Computed values

Task: estimate the PBEsol result for TiSn3S6Se2 [C2, No. 5] (+0.8% biaxial strain in the (100) plane).
Answer: energy relative to the unstrained structure 0.437 meV atom⁻¹ and average in-plane stress (tensile positive) 0.432 GPa